Relaxed structures from a DFT study of interstitial H in amorphous In-Al oxide (In:Al = 2:1)

They can include metastable forms and reference structures, such as a clean host or a free molecule. Learned potentials proposed many of the starting structures, and made any amorphous part.

A periodic cell (Al20HIn40O90, charge +1), relaxed in r2SCAN:
151
Lattice="12.4319 0 0 0 12.4319 0 0 0 12.4319" pbc="T T T"
O 6.707 0.12 0.056
Al 5.969 1.817 0.192
O 7.555 7.1 0.163
In 10.201 10.042 0.163
O 7.013 3.238 0.254
In 9.623 6.661 0.387
In 6.527 5.269 0.464
In 10.865 0.768 0.566
In 9.164 3.383 0.697
O 4.096 7.542 0.662
In 4.626 9.563 0.661
O 1.413 10.499 0.706
O 11.314 2.793 0.915
Al 2.551 11.827 0.956
O 4.59 1.894 1.307
Al 7.31 8.743 1.312
O 9.055 8.699 1.405
O 9.307 11.797 1.401
Al 7.561 11.963 1.507
In 2.569 2.746 1.575
O 4.017 11.189 1.698
O 8.463 5.071 1.783
O 2.094 0.739 1.929
In 0.48 6.494 1.944
O 5.13 5.256 1.965
O 10.854 6.667 2.083
O 11.281 9.91 2.129
Al 0.601 9.957 2.151
O 7.035 10.405 2.203
Al 4.359 6.866 2.29
O 6.261 7.766 2.366
O 11.468 0.534 2.617
O 6.947 0.791 2.599
O 1.055 8.367 2.675
In 4.887 0.325 2.754
H 10.181 1.653 2.754
O 9.578 2.435 2.85
O 2.629 6.293 2.773
Al 0.749 0.59 3.153
O 0.887 2.402 3.246
In 10.243 8.259 3.179
O 1.122 11.217 3.205
O 3.111 3.786 3.327
O 0.353 4.93 3.259
In 10.259 11.429 3.382
Al 8.46 4.983 3.537
O 4.029 8.217 3.504
In 11.509 3.359 3.704
In 5.16 3.991 3.756
Al 2.306 7.854 3.87
O 7.252 3.721 3.963
Al 6.575 7.385 4.041
Al 1.937 5.111 4.05
O 8.247 6.699 4.136
In 8.001 1.758 4.182
O 4.469 1.602 4.309
O 9.214 9.698 4.309
In 7.304 10.617 4.431
O 5.325 11.372 4.421
O 9.876 4.652 4.615
O 5.628 6.023 4.576
O 8.675 12.267 4.61
In 2.43 2.277 4.876
O 1.072 0.624 4.99
O 1.613 6.654 5.016
O 11.042 7.865 5.141
O 2.275 9.162 5.074
O 11.462 11.145 5.117
O 6.417 8.743 5.163
In 4.316 9.633 5.197
In 1.415 10.972 5.256
O 10.957 2.196 5.435
O 1.94 4.159 5.584
O 4.85 3.772 5.905
In 9.461 6.588 5.911
In 4.831 0.312 6.019
In 10.312 9.786 6.232
In 11.716 0.455 6.346
O 8.152 1.958 6.349
O 3.316 11.402 6.325
In 9.614 3.453 6.472
In 6.055 5.333 6.48
In 0.263 7.277 6.493
O 3.202 1.672 6.734
O 7.02 10.962 6.683
O 8.24 5.051 6.946
Al 2.388 4.943 7.074
O 8.895 8.385 7.136
In 8.22 0.093 7.244
O 3.653 6.196 7.186
O 0.66 11.274 7.182
O 4.571 9.024 7.26
Al 4.419 2.875 7.378
O 10.892 6.236 7.388
In 6.792 8.831 7.363
O 5.567 1.45 7.616
O 10.127 11.693 7.607
O 0.922 5.573 7.727
Al 3.329 7.826 7.735
O 1.686 8.414 7.687
O 11.627 8.944 7.696
In 2.176 0.227 7.942
O 0.36 1.409 7.91
O 6.371 6.711 8.02
O 10.905 3.696 8.109
O 3.154 3.859 8.267
Al 0.784 9.861 8.262
O 5.749 3.982 8.441
Al 11.875 5.167 8.561
In 10.287 7.754 8.838
Al 11.827 2.42 8.907
In 7.764 5.218 9.099
O 2.403 10.724 9.058
In 4.632 5.638 9.234
In 6.412 2.155 9.359
O 3.91 7.7 9.43
O 6.523 9.432 9.431
In 4.365 9.925 9.378
O 7.94 0.575 9.463
O 2.916 1.415 9.565
O 10.674 1.341 9.685
O 8.226 3.231 9.664
O 12.354 10.375 9.733
O 11.679 6.409 9.821
O 8.696 6.956 9.836
In 10.694 11.581 9.775
O 0.238 3.685 9.877
O 5.141 11.786 9.993
Al 9.077 1.801 10.25
In 2.392 3.395 10.232
Al 3.982 0.536 10.645
O 3.216 5.296 10.717
O 6.25 5.787 10.691
In 6.982 7.83 10.708
In 7.083 11.269 10.726
O 9.073 10.574 10.768
O 5.157 1.868 11.019
O 1.201 8.28 11.036
In 1.563 10.415 11.058
Al 12.248 7.273 11.224
In 2.978 7.312 11.331
O 3.584 9.527 11.325
O 2.835 12.236 11.731
O 10.821 8.15 11.754
O 11.438 11.639 11.841
O 10.124 4.837 11.9
O 9.204 1.628 11.964
In 12.155 4.096 11.978
O 1.696 3.225 12.225
O 6.556 9.468 12.215
O 0.454 6.049 12.361

A periodic cell (Al20HIn40O90, charge +1), relaxed in HSE06:
151
Lattice="12.4319 0 0 0 12.4319 0 0 0 12.4319" pbc="T T T"
O 6.709 0.094 0.058
Al 5.988 1.802 0.192
O 7.575 7.083 0.172
In 10.189 10.033 0.163
O 7.009 3.242 0.272
In 9.636 6.661 0.42
In 10.825 0.749 0.548
In 6.547 5.265 0.481
In 4.619 9.584 0.639
In 9.178 3.384 0.686
O 4.077 7.573 0.666
O 1.408 10.512 0.694
O 11.3 2.749 0.82
Al 2.541 11.842 0.949
O 4.587 1.859 1.283
Al 7.307 8.748 1.332
O 9.052 8.705 1.415
O 9.302 11.781 1.399
Al 7.562 11.954 1.515
In 2.596 2.738 1.555
O 4.004 11.194 1.698
O 8.475 5.049 1.8
O 2.043 0.761 1.89
O 5.136 5.278 1.963
In 0.475 6.504 1.959
O 10.856 6.691 2.108
O 11.285 9.913 2.133
Al 0.605 9.969 2.144
O 7.031 10.407 2.224
Al 4.359 6.884 2.281
O 6.269 7.76 2.375
O 11.45 0.535 2.599
O 6.943 0.808 2.575
In 4.905 0.311 2.747
O 1.068 8.378 2.663
H 10.244 1.679 2.756
O 2.625 6.304 2.768
O 9.638 2.457 2.869
Al 0.725 0.606 3.139
In 10.255 8.282 3.188
O 1.115 11.235 3.196
O 0.862 2.414 3.261
O 3.11 3.792 3.302
O 0.344 4.946 3.278
In 10.269 11.432 3.382
O 4.049 8.197 3.525
Al 8.452 4.966 3.552
In 11.521 3.386 3.794
In 5.148 4.03 3.759
Al 2.317 7.868 3.866
O 7.238 3.701 3.958
Al 1.94 5.13 4.041
Al 6.562 7.376 4.053
In 8.029 1.758 4.151
O 8.23 6.673 4.159
O 4.388 1.569 4.275
O 9.229 9.698 4.316
In 7.321 10.606 4.451
O 5.353 11.386 4.456
O 8.67 12.267 4.543
O 5.636 6.008 4.602
O 9.858 4.641 4.65
In 2.4 2.289 4.861
O 1.056 0.629 4.98
O 1.61 6.677 5.011
O 2.303 9.198 5.043
O 11.446 11.152 5.13
O 11.038 7.859 5.151
O 6.416 8.738 5.168
In 4.333 9.641 5.205
In 1.43 10.992 5.244
O 10.982 2.214 5.494
O 1.961 4.179 5.569
O 4.859 3.755 5.897
In 9.461 6.575 5.908
In 4.774 0.357 5.989
In 10.313 9.777 6.236
O 8.18 1.917 6.327
O 3.315 11.416 6.326
In 11.726 0.447 6.359
In 9.6 3.436 6.506
In 6.082 5.292 6.485
In 0.258 7.276 6.49
O 3.163 1.688 6.727
O 7.143 10.896 6.687
O 8.241 5.031 6.968
Al 2.381 4.953 7.072
O 8.904 8.357 7.127
O 3.637 6.202 7.202
O 0.678 11.274 7.167
In 8.241 0.077 7.258
O 4.577 9.028 7.26
Al 4.389 2.881 7.374
O 10.89 6.225 7.382
In 6.807 8.81 7.371
O 5.536 1.454 7.595
O 10.145 11.7 7.62
O 0.906 5.57 7.708
Al 3.322 7.837 7.73
O 1.679 8.423 7.664
O 11.619 8.944 7.706
O 0.345 1.381 7.945
In 2.175 0.23 7.956
O 6.364 6.69 8
O 10.901 3.692 8.128
O 3.129 3.859 8.259
Al 0.785 9.869 8.254
O 5.72 3.981 8.441
Al 11.872 5.164 8.56
In 10.285 7.728 8.815
Al 11.818 2.414 8.924
In 7.751 5.223 9.111
O 2.416 10.724 9.053
In 4.638 5.663 9.22
In 6.397 2.154 9.33
O 7.923 0.581 9.441
O 3.898 7.713 9.422
O 6.522 9.405 9.441
In 4.372 9.918 9.372
O 2.938 1.422 9.57
O 10.655 1.343 9.7
O 8.201 3.23 9.653
O 12.377 10.404 9.728
O 11.681 6.413 9.817
O 8.688 6.96 9.811
In 10.698 11.579 9.781
O 0.242 3.678 9.882
O 5.151 11.767 9.995
Al 9.052 1.801 10.247
In 2.395 3.406 10.227
Al 3.999 0.528 10.645
O 3.224 5.311 10.69
O 6.252 5.805 10.688
In 7.005 7.828 10.729
In 7.086 11.27 10.725
O 9.066 10.585 10.763
O 5.193 1.843 11.01
O 1.201 8.264 11.056
In 1.579 10.398 11.05
Al 12.24 7.266 11.235
In 2.985 7.314 11.323
O 3.585 9.524 11.311
O 2.85 12.225 11.723
O 10.819 8.142 11.776
O 11.402 11.624 11.841
O 10.135 4.853 11.928
O 9.157 1.627 11.96
In 12.164 4.094 11.974
O 1.725 3.265 12.225
O 6.55 9.451 12.233
O 0.425 6.045 12.385

A periodic cell (Al20HIn40O90, charge +1), relaxed in r2SCAN:
151
Lattice="12.4319 0 0 0 12.4319 0 0 0 12.4319" pbc="T T T"
O 6.763 0.171 0.034
O 7.539 7.154 0.134
Al 5.967 1.837 0.183
O 6.999 3.26 0.222
In 10.223 10.055 0.19
In 9.596 6.664 0.41
In 6.517 5.309 0.461
O 4.061 7.466 0.645
In 10.875 0.792 0.68
In 9.132 3.417 0.741
In 4.636 9.461 0.691
O 1.412 10.461 0.733
Al 2.6 11.75 0.958
O 11.377 2.805 1.062
O 4.615 1.891 1.321
Al 7.32 8.776 1.285
O 9.061 8.716 1.402
O 9.333 11.85 1.438
Al 7.583 12.009 1.5
In 2.593 2.693 1.606
O 4.095 11.146 1.642
O 8.37 5.178 1.728
O 2.239 0.642 1.989
O 5.119 5.261 1.964
In 0.431 6.432 1.984
O 10.819 6.65 2.114
Al 0.601 9.914 2.183
O 11.28 9.919 2.158
O 7.077 10.44 2.163
Al 4.279 6.815 2.284
O 6.248 7.834 2.349
O 6.96 0.807 2.611
O 11.576 0.534 2.684
O 1.016 8.312 2.694
In 4.882 0.305 2.752
O 2.582 6.221 2.79
O 9.401 2.995 2.893
Al 0.866 0.5 3.186
O 1.035 2.308 3.234
O 0.332 4.763 3.168
In 10.18 8.242 3.2
O 1.198 11.134 3.251
In 11.503 3.058 3.376
O 3.156 3.752 3.361
In 10.287 11.46 3.396
Al 8.622 4.798 3.469
O 3.956 8.184 3.453
In 5.18 4.055 3.763
Al 2.253 7.782 3.883
Al 1.864 5.001 4.048
Al 6.643 7.358 3.995
In 8.081 1.823 4.124
O 7.222 3.792 4.1
O 8.309 6.69 4.058
O 9.197 9.739 4.308
O 5.275 11.271 4.328
O 4.537 1.502 4.385
In 7.293 10.656 4.377
O 5.635 6.067 4.605
O 8.707 12.309 4.599
O 9.917 4.766 4.752
In 2.544 2.213 4.867
O 1.111 0.573 5.03
O 1.518 6.566 4.991
O 6.456 8.742 5.128
O 2.265 9.075 5.123
In 4.327 9.543 5.125
O 11.512 11.065 5.118
O 11.03 7.912 5.16
In 1.439 10.913 5.314
O 10.988 2.147 5.357
O 1.888 4.062 5.605
O 4.802 3.776 5.911
In 9.447 6.569 5.878
In 4.991 0.171 6.051
In 10.277 9.768 6.22
In 11.677 0.407 6.256
O 8.193 2.014 6.327
O 3.355 11.365 6.335
In 9.695 3.47 6.409
In 6.2 5.201 6.417
In 0.231 7.28 6.478
O 6.829 11.198 6.599
O 3.185 1.637 6.77
O 8.277 5.033 7.012
Al 2.358 4.924 7.057
O 8.837 8.408 7.127
In 8.22 0.157 7.211
O 3.559 6.209 7.185
O 4.549 8.994 7.213
H 0.898 2.298 7.267
In 6.722 8.726 7.319
O 0.659 11.378 7.256
Al 4.408 2.85 7.376
O 10.873 6.317 7.4
O 5.556 1.439 7.642
O 10.118 11.729 7.575
O 0.885 5.548 7.715
Al 3.264 7.844 7.706
O 1.611 8.436 7.678
O 11.567 9.024 7.746
O 0.399 1.663 7.808
In 2.352 0.099 7.936
O 6.332 6.651 7.966
O 10.896 3.758 8.124
O 3.114 3.826 8.255
Al 0.732 9.885 8.291
O 5.733 3.958 8.436
Al 11.828 5.25 8.547
In 10.244 7.799 8.848
Al 11.774 2.518 8.973
In 7.749 5.208 9.117
O 2.417 10.657 9.06
In 4.621 5.655 9.153
In 6.411 2.155 9.374
O 3.871 7.713 9.399
O 6.523 9.422 9.369
In 4.379 9.876 9.408
O 7.956 0.574 9.483
O 10.682 1.331 9.608
O 2.869 1.362 9.577
O 8.224 3.227 9.693
O 11.645 6.436 9.836
O 8.681 6.957 9.833
O 12.363 10.441 9.773
In 10.658 11.574 9.804
O 0.241 3.665 9.96
O 5.122 11.764 10.005
In 2.409 3.383 10.25
Al 9.092 1.805 10.258
Al 3.966 0.516 10.662
O 3.226 5.287 10.667
O 6.228 5.808 10.667
In 6.976 7.846 10.686
In 7.074 11.272 10.732
O 9.062 10.549 10.773
O 5.125 1.859 11.021
O 1.184 8.273 10.997
In 1.577 10.389 11.08
Al 12.234 7.272 11.245
In 2.949 7.278 11.307
O 3.583 9.488 11.35
O 2.813 12.202 11.733
O 10.822 8.156 11.789
O 11.394 11.688 11.871
O 9.318 1.698 11.966
O 10.176 4.825 11.962
In 12.191 4.09 12.06
O 6.546 9.496 12.181
O 1.73 3.204 12.255
O 0.479 6.059 12.374

A periodic cell (Al20HIn40O90, charge +1), relaxed in HSE06:
151
Lattice="12.4319 0 0 0 12.4319 0 0 0 12.4319" pbc="T T T"
O 6.783 0.16 0.036
O 7.558 7.147 0.147
Al 5.978 1.822 0.198
In 10.22 10.057 0.193
O 6.99 3.263 0.26
In 9.609 6.668 0.448
In 6.535 5.311 0.473
O 4.038 7.503 0.648
In 10.86 0.791 0.676
In 4.638 9.485 0.651
O 1.402 10.457 0.71
In 9.134 3.425 0.753
Al 2.588 11.746 0.932
O 11.377 2.792 1.053
O 4.603 1.844 1.309
Al 7.323 8.789 1.304
O 9.063 8.733 1.407
O 9.339 11.856 1.443
Al 7.594 12.014 1.512
In 2.606 2.678 1.6
O 4.077 11.141 1.628
O 8.376 5.176 1.741
O 2.179 0.645 1.921
O 5.133 5.301 1.966
In 0.423 6.443 1.998
O 10.823 6.689 2.143
Al 0.606 9.92 2.173
O 11.284 9.927 2.166
O 7.087 10.452 2.171
Al 4.266 6.834 2.27
O 6.261 7.851 2.371
O 6.944 0.821 2.598
O 11.577 0.546 2.676
O 1.036 8.32 2.678
In 4.886 0.277 2.752
O 2.577 6.223 2.78
O 9.416 3.009 2.903
Al 0.865 0.5 3.167
O 1.056 2.307 3.235
O 0.332 4.754 3.152
In 10.175 8.274 3.213
O 1.204 11.137 3.24
O 3.177 3.747 3.341
In 11.522 3.035 3.362
In 10.302 11.472 3.399
Al 8.618 4.801 3.48
O 3.977 8.138 3.494
In 5.173 4.124 3.769
Al 2.257 7.787 3.882
Al 1.865 5.006 4.026
Al 6.644 7.361 4.014
In 8.083 1.833 4.101
O 7.209 3.786 4.083
O 8.31 6.697 4.067
O 9.2 9.757 4.326
O 5.274 11.226 4.303
O 4.469 1.418 4.398
In 7.302 10.674 4.387
O 8.714 12.33 4.531
O 5.678 6.057 4.662
O 9.896 4.777 4.771
In 2.535 2.218 4.866
O 1.112 0.567 5.007
O 1.487 6.581 4.964
O 2.292 9.097 5.106
In 4.351 9.523 5.126
O 11.503 11.079 5.127
O 11.021 7.924 5.174
O 6.473 8.743 5.161
In 1.479 10.932 5.301
O 11.024 2.16 5.36
O 1.92 4.09 5.58
O 4.809 3.74 5.906
In 9.441 6.573 5.876
In 5.024 0.154 6.038
In 11.711 0.415 6.247
In 10.284 9.772 6.223
O 8.225 2.027 6.301
O 3.381 11.385 6.348
In 9.725 3.471 6.403
In 6.248 5.103 6.425
In 0.222 7.271 6.464
O 6.827 11.352 6.528
O 3.077 1.679 6.796
O 8.294 5.019 7.037
Al 2.344 4.93 7.052
O 8.825 8.397 7.116
In 8.258 0.195 7.215
O 3.526 6.218 7.186
O 4.55 8.975 7.209
O 0.69 11.374 7.231
In 6.704 8.591 7.337
H 0.986 2.213 7.362
Al 4.349 2.841 7.375
O 10.872 6.324 7.389
O 10.127 11.752 7.575
O 5.477 1.44 7.655
O 0.863 5.542 7.695
Al 3.237 7.849 7.7
O 1.581 8.438 7.653
O 0.377 1.635 7.848
O 11.535 9.047 7.775
In 2.385 0.075 7.948
O 6.311 6.582 7.953
O 10.897 3.762 8.134
O 3.098 3.848 8.267
Al 0.722 9.896 8.278
O 5.716 3.957 8.439
Al 11.815 5.259 8.539
In 10.232 7.786 8.829
Al 11.764 2.518 8.988
O 2.439 10.634 9.045
In 7.73 5.201 9.133
In 4.605 5.654 9.137
In 6.386 2.154 9.353
O 3.851 7.707 9.385
O 6.519 9.369 9.352
In 4.395 9.857 9.393
O 7.941 0.593 9.469
O 10.656 1.342 9.622
O 2.895 1.364 9.586
O 8.188 3.23 9.71
O 11.633 6.441 9.831
O 8.661 6.96 9.797
O 12.392 10.496 9.762
In 10.666 11.588 9.809
O 0.237 3.645 9.987
O 5.142 11.733 10.014
Al 9.068 1.815 10.268
In 2.401 3.384 10.26
Al 3.989 0.501 10.66
O 3.228 5.291 10.661
O 6.222 5.824 10.674
In 6.992 7.839 10.709
In 7.087 11.284 10.736
O 9.06 10.572 10.765
O 5.157 1.831 11.024
O 1.181 8.253 11.003
In 1.598 10.363 11.06
In 2.953 7.274 11.296
Al 12.221 7.264 11.252
O 3.59 9.469 11.322
O 2.829 12.167 11.706
O 10.817 8.154 11.805
O 11.361 11.69 11.874
O 9.307 1.717 11.974
O 10.184 4.835 12.004
In 12.195 4.088 12.076
O 6.551 9.488 12.186
O 1.746 3.231 12.267
O 0.445 6.058 12.396

A periodic cell (Al20HIn40O90, charge -1), relaxed in r2SCAN:
151
Lattice="12.4319 0 0 0 12.4319 0 0 0 12.4319" pbc="T T T"
O 6.713 0.153 0.067
O 7.512 7.164 0.128
Al 5.955 1.838 0.176
In 10.231 10.068 0.16
O 6.946 3.287 0.277
In 9.584 6.68 0.37
In 6.487 5.329 0.45
O 4.067 7.531 0.639
In 4.647 9.534 0.608
In 10.847 0.814 0.681
O 1.416 10.457 0.684
In 9.1 3.452 0.768
Al 2.575 11.773 0.891
O 11.37 2.83 1.048
O 4.575 1.873 1.29
Al 7.308 8.78 1.277
O 9.052 8.717 1.353
O 9.33 11.831 1.459
Al 7.584 12.014 1.502
In 2.56 2.695 1.591
O 4.055 11.17 1.596
O 8.355 5.213 1.722
O 2.144 0.648 1.903
O 5.11 5.31 1.973
In 0.426 6.444 1.95
O 10.812 6.649 2.082
Al 0.596 9.923 2.137
O 11.278 9.912 2.137
O 7.051 10.44 2.134
Al 4.292 6.877 2.279
O 6.25 7.84 2.369
O 6.953 0.803 2.623
O 1.033 8.326 2.642
In 4.867 0.304 2.729
O 11.557 0.562 2.677
O 2.588 6.25 2.765
O 9.373 3.014 2.881
O 0.339 4.767 3.122
Al 0.845 0.511 3.169
O 1.039 2.319 3.228
In 10.154 8.236 3.162
O 1.151 11.138 3.229
O 3.144 3.77 3.322
In 11.495 3.068 3.359
In 10.307 11.466 3.418
Al 8.604 4.814 3.458
O 3.958 8.185 3.496
In 5.146 4.09 3.765
Al 2.24 7.796 3.869
Al 1.865 5.024 4.008
O 8.308 6.678 4.046
Al 6.645 7.362 4.019
In 8.058 1.849 4.108
O 7.194 3.826 4.094
O 9.155 9.732 4.214
O 5.213 11.247 4.231
O 4.495 1.52 4.34
In 7.243 10.676 4.362
O 8.702 12.321 4.591
O 9.911 4.734 4.728
O 5.66 6.067 4.658
In 2.511 2.231 4.889
O 1.459 6.582 4.937
O 1.127 0.573 5
O 11.02 7.896 5.126
O 6.461 8.755 5.149
O 2.222 9.067 5.119
In 4.285 9.595 5.149
O 11.433 11.138 5.19
O 11.014 2.159 5.279
In 1.404 10.911 5.295
O 1.936 4.114 5.562
O 4.824 3.744 5.915
In 9.482 6.486 5.861
In 4.952 0.211 6.037
In 10.214 9.68 6.155
O 8.178 2.028 6.265
O 3.332 11.363 6.286
In 11.796 0.529 6.361
In 9.751 3.408 6.411
In 6.308 5.076 6.394
O 6.7 11.437 6.442
In 0.237 7.257 6.488
O 3.223 1.631 6.747
In 8.422 0.058 6.918
Al 2.379 4.91 7.047
O 8.332 4.954 7.046
O 3.548 6.221 7.149
O 8.8 8.117 7.094
H 8.928 10.582 7.069
O 4.55 8.979 7.207
O 0.664 11.293 7.204
In 6.721 8.56 7.308
Al 4.426 2.833 7.397
O 10.933 6.221 7.374
O 5.524 1.44 7.693
O 0.93 5.547 7.724
Al 3.256 7.834 7.705
O 1.605 8.422 7.704
O 11.536 8.985 7.719
O 10.298 0.057 7.83
In 2.209 0.215 7.943
O 0.435 1.454 7.984
O 6.326 6.557 7.95
O 10.952 3.66 8.106
O 3.18 3.86 8.256
Al 0.7 9.874 8.269
O 5.801 3.948 8.442
Al 11.895 5.148 8.57
In 10.234 7.706 8.789
Al 11.855 2.423 8.981
O 2.423 10.704 9.035
In 7.747 5.183 9.142
In 4.622 5.625 9.113
In 6.496 2.109 9.343
O 6.539 9.39 9.302
In 4.393 9.914 9.329
O 3.901 7.702 9.378
O 2.933 1.419 9.572
O 8.009 0.619 9.666
O 8.248 3.261 9.798
O 11.646 6.404 9.816
O 12.34 10.461 9.75
In 10.718 11.756 9.828
O 0.268 3.748 9.894
O 8.682 6.935 9.869
O 5.167 11.752 10.004
O 10.812 1.537 10.076
In 2.409 3.393 10.227
Al 9.112 1.858 10.419
Al 4.012 0.529 10.625
O 3.242 5.293 10.664
O 6.201 5.824 10.672
In 6.96 7.851 10.669
In 7.136 11.328 10.719
O 9.119 10.604 10.767
O 5.173 1.856 11
O 1.195 8.263 10.971
In 1.584 10.392 11.022
Al 12.241 7.262 11.212
In 2.98 7.293 11.276
O 3.595 9.492 11.279
O 2.833 12.203 11.673
O 10.844 8.15 11.785
O 10.148 4.824 11.948
O 11.429 11.705 11.907
In 12.165 4.08 12.003
O 9.158 1.668 12.149
O 6.564 9.507 12.147
O 1.709 3.207 12.229
O 0.465 6.047 12.348

A periodic cell (Al20HIn40O90, charge -1), relaxed in HSE06:
151
Lattice="12.4319 0 0 0 12.4319 0 0 0 12.4319" pbc="T T T"
O 6.73 0.153 0.082
O 7.532 7.16 0.136
Al 5.959 1.831 0.19
In 10.229 10.071 0.161
O 6.938 3.29 0.301
In 9.598 6.685 0.4
In 6.505 5.331 0.459
O 4.039 7.561 0.642
In 4.641 9.549 0.576
In 10.847 0.814 0.688
O 1.406 10.448 0.667
In 9.111 3.462 0.785
Al 2.56 11.768 0.871
O 11.391 2.816 1.046
O 4.568 1.833 1.289
Al 7.31 8.793 1.289
O 9.055 8.733 1.355
O 9.339 11.845 1.471
Al 7.598 12.021 1.519
In 2.574 2.678 1.589
O 4.04 11.169 1.581
O 8.363 5.212 1.73
O 2.078 0.651 1.836
O 5.122 5.348 1.969
In 0.42 6.448 1.968
O 10.817 6.682 2.106
Al 0.603 9.925 2.134
O 11.284 9.921 2.141
O 7.066 10.453 2.142
Al 4.278 6.894 2.267
O 6.258 7.859 2.382
O 6.944 0.81 2.626
O 1.042 8.328 2.638
In 4.877 0.273 2.731
O 11.558 0.574 2.684
O 2.58 6.25 2.761
O 9.398 3.026 2.89
O 0.338 4.759 3.119
Al 0.849 0.511 3.16
O 1.07 2.316 3.235
In 10.153 8.262 3.169
O 1.162 11.142 3.223
O 3.167 3.772 3.309
In 11.52 3.041 3.353
In 10.319 11.473 3.421
Al 8.599 4.825 3.467
O 3.969 8.151 3.526
In 5.145 4.156 3.768
Al 2.24 7.795 3.873
Al 1.869 5.02 3.996
Al 6.641 7.369 4.029
In 8.062 1.865 4.082
O 7.182 3.82 4.053
O 8.303 6.685 4.051
O 9.16 9.747 4.213
O 5.216 11.207 4.215
O 4.434 1.446 4.34
In 7.247 10.676 4.364
O 8.71 12.338 4.552
O 9.885 4.749 4.747
O 5.69 6.062 4.696
In 2.514 2.228 4.894
O 1.444 6.583 4.928
O 1.129 0.57 4.993
O 11.007 7.905 5.139
O 2.236 9.08 5.105
O 6.47 8.755 5.171
In 4.294 9.584 5.155
O 11.427 11.149 5.194
O 11.06 2.182 5.294
In 1.437 10.926 5.288
O 1.965 4.12 5.55
O 4.848 3.72 5.91
In 9.469 6.494 5.862
In 4.944 0.215 6.035
O 8.22 2.041 6.222
In 10.22 9.688 6.156
O 3.349 11.361 6.287
In 11.808 0.526 6.361
In 9.774 3.421 6.404
In 6.323 5.037 6.412
O 6.713 11.513 6.385
In 0.227 7.247 6.479
In 8.459 0.068 6.836
O 3.205 1.63 6.759
Al 2.374 4.909 7.046
H 8.888 10.567 7.003
O 8.332 4.945 7.062
O 8.79 8.102 7.1
O 3.53 6.222 7.158
O 4.545 8.965 7.207
O 0.683 11.292 7.188
In 6.71 8.501 7.32
Al 4.413 2.829 7.399
O 10.935 6.221 7.365
O 5.511 1.445 7.698
O 0.917 5.537 7.711
Al 3.236 7.836 7.703
O 1.581 8.421 7.685
O 11.512 8.995 7.735
O 10.29 0.016 7.811
O 6.31 6.521 7.948
In 2.207 0.216 7.96
O 0.421 1.434 8.004
O 10.959 3.662 8.107
O 3.169 3.858 8.255
Al 0.685 9.88 8.258
O 5.784 3.945 8.458
Al 11.891 5.15 8.568
In 10.226 7.687 8.771
Al 11.847 2.421 8.987
O 2.437 10.7 9.025
In 4.615 5.63 9.111
In 7.732 5.181 9.151
In 6.485 2.108 9.344
O 6.522 9.342 9.295
In 4.399 9.902 9.322
O 3.878 7.697 9.37
O 2.941 1.421 9.587
O 7.988 0.639 9.708
O 12.356 10.497 9.742
O 8.228 3.269 9.807
O 11.641 6.406 9.812
O 8.673 6.931 9.845
In 10.707 11.758 9.827
O 0.263 3.733 9.912
O 5.178 11.728 10.019
O 10.781 1.529 10.05
In 2.405 3.395 10.231
Al 9.095 1.871 10.433
Al 4.022 0.515 10.625
O 3.239 5.297 10.652
O 6.199 5.84 10.681
In 6.98 7.849 10.685
In 7.143 11.355 10.741
O 9.108 10.617 10.772
O 5.189 1.833 11.009
O 1.191 8.246 10.976
In 1.596 10.371 11.005
Al 12.23 7.255 11.22
In 2.978 7.29 11.269
O 3.595 9.478 11.259
O 2.839 12.173 11.652
O 10.841 8.148 11.8
O 11.394 11.711 11.907
In 12.179 4.08 12.022
O 10.167 4.833 11.993
O 9.177 1.698 12.16
O 1.732 3.236 12.239
O 6.559 9.498 12.158
O 0.442 6.049 12.371
